Calculated properties

Formula & Space group & Method & Theoretical density [g/cc] & Energy relative to the most stable decomposition products [meV atom⁻¹] & Cohesive energy (E$_{coh}$) [eV/atom] \\
\hline
Sr6Y2Al4O15 & C2 & r2SCAN meta-GGA & 4.50 & -10 & 6.16 \\